Crystal, System, Method, Result
hydroxylated m-HfO2(-111) slab with 2.3 singly coordinated and 2.3 bridge-bonded OH groups per nm² of surface, "surface O atom (bonded to H and Hf, and to Al of the adsorbate; accepting an H bond from O; level with the adsorbate-free surface's top heavy atom) beside intact adsorbed AlMe2(OiPr), adsorbed at a surface density of 0.76 × 10¹⁴ per cm²", r²SCAN on r²SCAN+rVV10 geometries, ground-state Bader charge of O -1.37 e; Bader charge of O with the core hole (hole charge included) -0.86 e
[Zr(HPO4)(H2PO4)(OH)(H2O)5] species in an aqueous medium, "dodecahedral, singlet, ligand bound by 2 phosphoryl O, protonated at phosphoryl O ×3; ligand, in any protonation state: phosphate", B3LYP-D4/C-PCM with 12 explicit outer waters, mean Zr–O_phosphoryl distance 2.101 Å; mean Zr–O(hydroxo) distance 2.083 Å; d_avg(Zr–OH₂) 2.322 Å; total number of HBs donated to the outer solvating waters 7; number of HOH···solute hydrogen bonds from the outer waters 7